Ru2TiCN2 (Cm), lattice fixed to that of TiMo2CN2 by HSEsol -> density of electronic states g(E) within roughly 0.2 eV on either side of the Fermi level 0.336 states/eV per atom
WCrN (P4/nmm) by PBEsol+DMFT -> maximum PM-phase persistent d-shell moment 0.175 μ_B, maximum equal-time d-shell moment 1.856 μ_B, quasiparticle mass enhancement factor m*/m_b 1.189
PbSnCs4Sb4 (I222) by HSE -> theoretical bandgap energy 0.9 eV
ordered Cd0.25Zn0.75Se (Pm) by vdW-DF2 -> E_f -0.7 eV per atom
PdPt4 (R-3m) by r²SCAN -> density of electronic states g(E) within roughly 0.2 eV on either side of the Fermi level 1.750 states/eV per atom
WAlO4 (C2/m), +2% biaxial strain in the (001) plane by HSE -> theoretical bandgap energy 2.3 eV
AlGa2B2P5 (Imm2) by GGA-PBEsol -> mean atomic volume 16 Å^3/atom
MnLiCsTe2 (I-4m2) by PBEsol+U (remark: not the ground state) -> harmonic average of the effective mass of holes over crystal directions 0.469 m_e, max. atomic spin moment m_s 4.533 μ_B
Al2AuPt3Y2 (P3m1) by r²SCAN+rVV10 -> mean atomic volume 19 Å^3/atom
CsRb2Ir3Te6 (Cm) by MACE-MPA-0 (machine-learned potential) -> min. optical phonon freq. at Γ (imag. as negative) 46.10 cm⁻¹
LiCd2GaTe4 (I-42m) by r²SCAN -> cell length a 6.476 Å, lattice parameter c 12.47 Å, mass per unit volume 5.158 g/cc, mean nearest-neighbour distance 2.704 Å, shortest Te nearest-neighbour distance 2.636 Å, maximum distance from Te to its first-shell neighbors 2.833 Å
SbTeO (I4/mmm) by WC -> density of electronic states g(E) within roughly 0.2 eV on either side of the Fermi level 0.212 states/eV per atom